At the DFT-HSE06 level, the La–N complex (LaZr–NO) in monoclinic zirconium oxide in P2$_{1}$/c (charge +1, spin 1/2, on the O site with 3 Zr at a mean 2.09 Å, about C1 symmetry, nucleus: Zr with 7 O at 2.04 to 2.31 Å, 3.15 Å from the atom with the most spin) shows a ⁹¹Zr nuclear quadrupole coupling constant (NQCC) of -37.2 MHz, a nuclear quadrupole coupling asymmetry η of 0.69, a Voronoi atomic spin population ρ of 0.011 electrons, a s-projected spin magnetization within the atom's PAW sphere of 0.002 electrons, a site-projected net spin of p character (PAW sphere) of 0.001 electrons and a d-projected spin magnetization within the atom's PAW sphere of 0.006 electrons.